detailed balance with unit sticking on optB88-vdW//rev-vdW-DF2 gives CH3OH adsorbed on Al-terminated NiAl(100) (remark: the same calculation in rev-vdW-DF2 missed its lab check on binding energies) a log10(k_des/s⁻¹) at 200 °C of 5.6, a log10(k_des/s⁻¹) at 300 °C of 7.4 and a log10(k_des/s⁻¹) at 400 °C of 8.6.